DFT results

According to r²SCAN, GdHg3 (P63/mmc) has a logarithmic volume derivative of the magnetic moment of 0.05 and a bulk modulus B of 66.4 GPa.

At the r2SCAN+rVV10 level, rhombohedral IrSF (No. 160) shows a modulus of rigidity (G) of 31.4 GPa, a Young's modulus (Y) of 80.4 GPa, a Poisson's ratio of 0.28, a volumetric mass density of 8.55 g/cm³, a bulk modulus B of 43.5 GPa and a universal anisotropy index A^U of 5.1.

According to r²SCAN, Pt5InGa (P4/mmm) has an enthalpy of formation of -0.43 eV/atom.

At the r²SCAN level, tetragonal Co4PdPt5 intermetallic (No. 123) shows a plasma frequency of 6.48 eV, an rms Fermi velocity ⟨v_F²⟩^(1/2) of 5.58 ×10⁵ m/s, a bulk resistivity × electron mean free path of 7.71 ×10⁻¹⁶ Ω m², a smallest intraband plasma frequency of 5.00 eV, a ħω_p (max) of 7.11 eV and a ρ0λ along the best axis of 6.12 ×10⁻¹⁶ Ω m².